Simulation summary

With hybrid DFT (HSE06), we obtain for Zr_Y–Zr_Y in cubic yttrium(III) oxide (Ia-3) (charge -1, spin 1/2, on the Y site with 6 O at a mean 2.28 Å and the Y site with 6 O at a mean 2.28 Å, about C1 symmetry, nucleus: O with 4 Y at 2.23 to 2.31 Å, 4.07 Å from the atom with the most spin) a ¹⁷O A_iso of -8.33 MHz, a ¹⁷O dipolar hyperfine coupling T (A∥ = a_iso + 2T) of -2.03 MHz, an oxygen-17 quadrupole coupling constant (QCC) of -0.82 MHz, a quadrupole asymmetry parameter of 0.56, a Voronoi spin population of the atom of 0.037 electrons and a s contribution to the site's PAW-sphere spin magnetisation of 0.001 electrons. Calculations on N_O–Sc_Hf in monoclinic hafnium dioxide (charge -1, spin 1/2, on the O site with 4 Hf at a mean 2.20 Å, about C1 symmetry, nucleus: O with 4 Hf at 2.12 to 2.29 Å, 2.61 Å from the atom with the most spin) with r2SCAN on HSE06 geometries (remark: this charge is never the stable one; in a test radical the isotropic part was over 25% off the all-electron value) yield a ¹⁷O A_iso of -12.2 MHz and a ¹⁷O dipolar hyperfine coupling T (A∥ = a_iso + 2T) of -4.86 MHz. Calculations on the Os_Zr defect in baddeleyite (zirconium oxide) (charge -1, spin 1/2, about C1 symmetry, nucleus: O with 3 Zr at 2.09 to 2.15 Å, 2.74 Å from the atom with the most spin) with hybrid DFT (HSE06) yield a ¹⁷O A_iso of -29.9 MHz, a ¹⁷O dipolar hyperfine coupling T (A∥ = a_iso + 2T) of -6.02 MHz, an oxygen-17 quadrupole coupling constant (QCC) of 1.41 MHz, a quadrupole asymmetry parameter of 0.48, a Voronoi spin population of the atom of 0.045 electrons and a s contribution to the site's PAW-sphere spin magnetisation of 0.003 electrons. Calculations on Bi on Ti's site in anatase TiO2 (I41/amd) (charge 0, spin 1/2, about D2d symmetry, nucleus: O with 2 Ti at 1.97 to 1.99 Å and 1 Bi at 2.18 Å, 2.18 Å from the atom with the most spin, mean of 2 alike) with r2SCAN on HSE06 geometries (remark: this charge is never the stable one; in a test radical the isotropic part was over 25% off the all-electron value) yield a ¹⁷O A_iso of -26.5 MHz and a ¹⁷O dipolar hyperfine coupling T (A∥ = a_iso + 2T) of -17.4 MHz. Calculations on the Os_Ti defect in tetragonal strontium titanium oxide (charge +2, spin 1, about C1 symmetry, nucleus: O with 1 Os at 1.93 Å, 1 Ti at 2.06 Å and 2 Sr at 2.74 to 2.77 Å, 1.93 Å from the atom with the most spin) with r2SCAN on HSE06 geometries (remark: some of the distortion may be the host's own; in a test radical the isotropic part was over 25% off the all-electron value) yield a ¹⁷O A_iso of -8.88 MHz and a ¹⁷O dipolar hyperfine coupling T (A∥ = a_iso + 2T) of 6.00 MHz. With r2SCAN on HSE06 geometries, we obtain for La_Al–Zn_Al in α-aluminium oxide (charge 0, spin 1/2, about C1 symmetry, nucleus: O with 2 Al at 1.87 to 1.91 Å, 1 Zn at 2.06 Å, 1 O at 2.14 Å and 1 La at 2.19 Å, 2.14 Å from the atom with the most spin) (remark: in a test radical the isotropic part was over 25% off the all-electron value) a ¹⁷O A_iso of -86.8 MHz and a ¹⁷O dipolar hyperfine coupling T (A∥ = a_iso + 2T) of -57.2 MHz. Calculations on B_Si–N_O in zircon-type hafnium orthosilicate (charge +3, spin 1/2, about C1 symmetry, nucleus: O with 1 Si at 1.63 Å and 2 Hf at 2.10 to 2.39 Å, 2.81 Å from the atom with the most spin) with DD-PBE0 on HSE06 geometries yield a ¹⁷O A_iso of -5.63 MHz, a ¹⁷O dipolar hyperfine coupling T (A∥ = a_iso + 2T) of -2.38 MHz, an oxygen-17 quadrupole coupling constant (QCC) of -3.02 MHz and a Voronoi spin population of the atom of 0.013 electrons. With hybrid DFT (HSE06), we obtain for Si_Hf–H_i in hafnium zirconate (HfZrO4) (Pc) (polar orthorhombic phase, Hf and Zr in alternate (001) planes, charge 0, spin 1/2, about C1 symmetry, nucleus: O with 1 Si at 1.66 Å and 2 Zr at 2.10 to 2.28 Å, 1.66 Å from the atom with the most spin) (remark: this charge is never the stable one) a ¹⁷O A_iso of -39.7 MHz, a ¹⁷O dipolar hyperfine coupling T (A∥ = a_iso + 2T) of -9.11 MHz, an oxygen-17 quadrupole coupling constant (QCC) of -3.36 MHz, a quadrupole asymmetry parameter of 0.87, a Voronoi spin population of the atom of 0.053 electrons and a s contribution to the site's PAW-sphere spin magnetisation of 0.005 electrons. Calculations on the P_Si defect in zircon-type ZrSiO4 (charge 0, spin 1/2, about Cs symmetry, nucleus: O with 1 Si at 1.61 Å and 2 Zr at 2.19 Å, 2.19 Å from the atom with the most spin) with DD-PBE0 on HSE06 geometries (remark: this charge is never the stable one) yield a ¹⁷O A_iso of 6.30 MHz, a ¹⁷O dipolar hyperfine coupling T (A∥ = a_iso + 2T) of -1.86 MHz and a Voronoi spin population of the atom of 0.041 electrons. Calculations on Ga_Si–Li_i in alpha-quartz silicon dioxide (charge +1, spin 1/2, about C1 symmetry, nucleus: O with 2 Si at 1.59 to 1.64 Å, 2.52 Å from the atom with the most spin) with DD-PBE0 on HSE06 geometries (remark: HSE06, which gave the structure, may spread the hole too far) yield a ¹⁷O A_iso of -12.4 MHz, a ¹⁷O dipolar hyperfine coupling T (A∥ = a_iso + 2T) of -8.62 MHz, an oxygen-17 quadrupole coupling constant (QCC) of -5.20 MHz and a Voronoi spin population of the atom of 0.043 electrons. Calculations on Hf_In–Li_Zn in monoclinic indium gallium zinc oxide (InGaZnO4) (P2/m) (Ga and Zn ordered in rows, charge +1, spin 1/2, on the In site with 6 O at a mean 2.19 Å, about C1 symmetry, nucleus: O with 2 Ga at 1.91 to 2.11 Å and 2 Zn at 1.98 to 2.02 Å, 2.67 Å from the atom with the most spin) with r2SCAN on HSE06 geometries (remark: in a test radical the isotropic part was over 25% off the all-electron value) yield a ¹⁷O A_iso of -5.19 MHz and a ¹⁷O dipolar hyperfine coupling T (A∥ = a_iso + 2T) of -8.41 MHz. With r2SCAN on HSE06 geometries, we obtain for the Cd_Sn defect in tetragonal rutile stannic oxide (charge +1, spin 3/2, about C1 symmetry, nucleus: O with 2 Sn at 2.02 to 2.06 Å and 1 Cd at 2.14 Å, 2.76 Å from the atom with the most spin) (remark: in a test radical the isotropic part was over 25% off the all-electron value) a ¹⁷O A_iso of -15.2 MHz and a ¹⁷O dipolar hyperfine coupling T (A∥ = a_iso + 2T) of -11.2 MHz. Calculations on B_Mg–B_Mg in magnesia (MgO) (charge -1, spin 1/2, about C2v symmetry, nucleus: O with 5 Mg at 1.91 to 2.06 Å, 2.54 Å from the atom with the most spin, mean of 2 alike) with PBEsol on HSE06 geometries yield a ¹⁷O A_iso of -98.4 MHz, a ¹⁷O dipolar hyperfine coupling T (A∥ = a_iso + 2T) of -12.4 MHz, an oxygen-17 quadrupole coupling constant (QCC) of 2.01 MHz and a Voronoi spin population of the atom of 0.086 electrons. With r2SCAN on HSE06 geometries, we obtain for Hf on La's site next to interstitial O in hexagonal La2O3 (P-3m1) (charge +2, spin 1/2, about C1 symmetry, nucleus: O with 1 O at 1.44 Å, 1 Hf at 2.27 Å and 3 La at 2.46 to 3.14 Å, part of the defect, 4.08 Å from the atom with the most spin) (remark: in a test radical the isotropic part was over 25% off the all-electron value) a ¹⁷O A_iso of -0.88 MHz and a ¹⁷O dipolar hyperfine coupling T (A∥ = a_iso + 2T) of -1.45 MHz. With PBEsol on HSE06 geometries, we obtain for As on Ge's site next to Si on Ge's site in rutile GeO2 (P42/mnm) (charge 0, spin 1/2, about C2v symmetry, nucleus: O with 2 Ge at 1.87 to 1.90 Å and 1 As at 1.95 Å, 1.95 Å from the atom with the most spin, mean of 2 alike) (remark: this charge is never the stable one) a ¹⁷O A_iso of -88.7 MHz, a ¹⁷O dipolar hyperfine coupling T (A∥ = a_iso + 2T) of -12.7 MHz, an oxygen-17 quadrupole coupling constant (QCC) of 8.23 MHz and a Voronoi spin population of the atom of 0.083 electrons. With r2SCAN on HSE06 geometries, we obtain for Hf_Ga–Zn_Ga in monoclinic gallia (charge +1, spin 1/2, on the Ga site with 4 O at a mean 1.84 Å and the Ga site with 6 O at a mean 2.00 Å, about C1 symmetry, nucleus: O with 3 Ga at 1.87 to 2.03 Å, 2.38 Å from the atom with the most spin) (remark: in a test radical the isotropic part was over 25% off the all-electron value) a ¹⁷O A_iso of -62.7 MHz and a ¹⁷O dipolar hyperfine coupling T (A∥ = a_iso + 2T) of -45.2 MHz.